First-principles data

Cu2FeSiSe4 [Fmm2] was studied in PBEsol+DMFT, where its largest lasting moment of a d shell in the paramagnet equals 3.770 μB and its largest instantaneous moment of a d shell equals 3.816 μB.